Simulation summary

Formula	Symmetry	System	Method	Remark	ε_eng at peak tensile stress [%]
AsIn	F-43m, #216	under uniaxial tension along [211], all other stress components relaxed	DFT (r2SCAN)	not checked against measurements	20
Al3Ta	I4/mmm, #139	D0₂₂, uniaxial tension along [111], other stresses relaxed	DFT (r2SCAN)	not checked against measurements; in r2SCAN an instability sets in before the peak	25